compound	symmetry	case	functional	remark	result
Tl	P6₃/mmc, hexagonal	r2SCAN structure	r2SCAN	-	mean Fermi velocity 13.1 ×10⁵ m/s
OH-terminated amorphous TiO₂ (4.1 OH nm⁻²)	-	reaction [C5H7O2]* + HfCl4 → Cl* + [C5H7O2]HfCl3* at a full inhibitor layer of acetylacetone (enol) (bound by Hacac + OH* → C5H7O2* + H2O; 2.0 per nm²), less one molecule per cell,, 1.46 nm² cell, gas at 10 Pa	transition-state theory on rev-vdW-DF2//r2SCAN+rVV10	not checked against measurements; from a constrained structure, not a true saddle; one patch of a glass that a learned potential made; the product can fall back, so it assumes a further step that takes 1 s; with estimated vibrations	log10 of the net rate per site in s⁻¹, ignoring competing reactions (150 °C) -5.2; log10 of the net rate per site in s⁻¹, ignoring competing reactions (250 °C) -5.2; log10 of the net rate per site in s⁻¹, ignoring competing reactions (350 °C) -6.6
α-cristobalite SiO2(101) with 4.9 single silanols per nm²	-	band of the twist of CH2 bonded to two C (mixed with the rock of CH3 bonded to C; bend of CH bonded to two C and Ru; one mode per cell) at the reacting site after the step O-H* + Ru(EtCp)(dmpd) → O-Ru(EtCp)* + Hdmpd (dmpd = 2,4-dimethylpentadienyl), 1.6 nm² cell	r2SCAN+rVV10	the product may have lower forms	share of the named motion in the band 53 %
gas-phase reaction Al(CH3O)Cl2 → AlHCl2 + HCHO	-	-	optB88-vdW//PBE0-D3(BJ)	the same calculation in ωB97M-V missed its lab check on main-group barriers; the saddle lies below the separated products	activation enthalpy at 298 K (one step) 165.7 kJ/mol
clean TiN (100) facet	-	bis(cyclopentadienyl)ruthenium adsorbed on a full inhibitor layer of butylphosphonic acid (bound by BuPO3H2 → PC4H10O3* + ½ H2; 5.6 per nm²), less one molecule per cell,, 1.78 nm² cell, gas at 10 Pa	transition-state theory on rev-vdW-DF2//r2SCAN+rVV10	not checked against measurements; with estimated vibrations	log10 of the equilibrium fractional coverage by the intact molecule, ignoring reactions (250 °C) -8.0
the reaction CH3C(C)C(C)(CH3)O* → CH3C(C)C(CH3)O* + C* on Ru(0001)	-	-	RPBE//rev-vdW-DF2	-	activation barrier from the adsorbed reactant 0.74 eV
Ge(110) with adsorbed H covering the rest of the surface	-	band of the rock of GeH3 bonded to Ge (2 modes per cell) at the reacting site after the step GeH4(g) → GeH3* + H* (at two bonded surface atoms (bare Ge and bare Ge)), 1.4 nm² cell	rev-vdW-DF2	not checked against measurements; the product may have lower forms	infrared intensity (per cell, field normal to the surface) 1.2 km/mol
m-HfO₂ (1̄01) slab in vacuum (P21/c, 8 cation layers)	-	with 3 HF taken up on each face per 35 Å² cell	r2SCAN+rVV10	not checked against measurements	change from the bulk in the spacing between cation layers 1 and 2 (counted from the surface, mean of both faces) -0.5 %; change from the bulk in the spacing between cation layers 2 and 3 (counted from the surface, mean of both faces) 0.9 %; change from the bulk in the spacing between cation layers 3 and 4 (counted from the surface, mean of both faces) -0.2 %; change from the bulk in the spacing between cation layers 4 and 5 (counted from the surface, mean of both faces) 0.0 %
interstitial H in amorphous In-Ga-Zn-O with an In:Ga:Zn atomic ratio of 3:2:1	-	charge -1, as a hydroxyl whose O is bonded to In at 2.23 Å, In at 2.27 Å, In at 2.27 Å, with the next O 2.03 Å from H	r2SCAN	a learned potential made the glass; this method's wavenumbers just missed their lab check	harmonic O-H stretch wavenumber 3628 cm-1; O-H bond length 0.972 Å; Bader charge of H 0.59 e
Co substituting for Al at the Σ3 (111)[1-10] symmetric tilt grain boundary in CsCl-type NiAl	-	1.76 solute atoms per nm²	PBEsol + Landauer transport	the same calculation in r2SCAN missed its lab check on pure metals' clean boundaries; what a magnetic solute adds depends strongly on the functional; may not be converged	specific resistance added to the clean boundary's 0.381 fΩ m²; specific resistance 1.06 fΩ m²; mean electron reflection probability 53.5 %; Landauer conductance per area 0.5042 ×10¹⁵ S/m²
4H-SiC (space group P6₃mc) in which Ga replaces 2.78% of the C atoms (1.3×10²¹ cm⁻³)	-	periodic array of neutral dopants, site beside 4 Si (hexagonal), at the undoped r2SCAN lattice, site symmetry 3m, no spin-orbit coupling	TASK on r2SCAN geometries	not checked against measurements; another form is close in energy, and other methods may prefer it	shift of the conduction band edge on doping (aligned at the host's cores) -0.004 eV; spectral weight kept by the conduction band edge 94 %; share of the conduction band edge on Ga 4.1 %; spin splitting of the conduction band edge (minority minus majority) 0.017 eV
SnO2 (P42/mnm) with P on 4.17% of the Sn sites (1.1×10²¹ cm⁻³)	-	periodic array of neutral dopants, at the undoped r2SCAN lattice, no spin-orbit coupling	r2SCAN	the same calculation in HSE06 missed its lab check	theoretical change in the band gap (undoped host with as many electrons in jellium) -0.007 eV; rise of the absorption edge (undoped host with as many electrons in jellium) 1.483 eV; optical effective mass (undoped host with as many electrons in jellium) 0.405 m_e; unscreened plasma energy (undoped host with as many electrons in jellium) 1.98 eV